DFT results

DFT-r2SCAN predicts that the (010) surface of Ag3BiTe4 (Pmn21) (15.5 Å film) has a WF of 5.04 eV.
DFT-HSE06 gives the (100) facet of tetragonal Pt8Ni (I4/mmm) (d_slab = 4.1 Å) (remark: doubtful) a WF of 4.93 eV.
r²SCAN+rVV10+SOC predicts that the (101) facet of tetragonal Sr8Ag (I4/mmm) (d_slab = 8.4 Å) has a WF of 2.55 eV.
DFT-PBEsol predicts that a (001) film of Ti5Ru6As (about 13 Å thick (on the ordered crystal's own axes), with Hf for the outermost Ti) has a WF of 4.40 eV.
r²SCAN+D3(BJ) gives a 2D slab of monoclinic W2SeTe3 (Pm) (1 layer thick) (remark: doubtful) a WF of 4.45 eV.
DFT-r2SCAN gives the (001) surface of Ni5Ga6 (Immm) (11.9 Å film) a WF of 4.73 eV.
DFT-r2SCAN gives the (101) facet of tetragonal NbMoN (P4/nmm) (d_slab = 11.4 Å) a WF of 4.34 eV.
DFT (LDA) gives the (010) facet of orthorhombic TiMo3 (Immm) (d_slab = 8.8 Å) a WF of 4.94 eV.
WC predicts that the (101) facet of tetragonal Ga6Sn (P4/nbm) (d_slab = 9.4 Å) has a WF of 4.24 eV.
TM predicts that the (100) facet of tetragonal TiAl3N4 (I4/mmm) (d_slab = 8.2 Å) has a WF of 2.18 eV.
DFT-PBEsol predicts that the (100) facet of tetragonal PdCrO4 (I41md) (d_slab = 9.5 Å) has a WF of 6.02 eV.
TM predicts that the (101) facet of tetragonal Ta2Ru3Al (P4/mmm) (d_slab = 11.8 Å) has a WF of 3.83 eV.